Computed values

WC run on Na5HCl4 (space group I4/mmm), (100) surface, 7.8 Å film finished: electron affinity = 1.4 eV
DFT-LDA run on orthorhombic Cu₂GeHgS₂Te₂ (space group Fmm2, orthorhombic), (110) face, 14.5 Å film (remark: doubtful: the cells may differ in a second way, such as a distortion that only some of them made, so their differences needn't come from the stated change) finished: electron affinity = 5.0 eV
HSE06 hybrid DFT run on ZnTe (space group P42/mnm), (100) surface, 7.4 Å film finished: electron affinity = 3.9 eV [experiment: ZnTe (cubic, F-43m): electron affinity 3.5 eV]
r2SCAN meta-GGA run on monoclinic Br₄Cl₂RuTl₂ (space group C2/m, monoclinic), (001) face, 5.8 Å film finished: electron affinity = 5.9 eV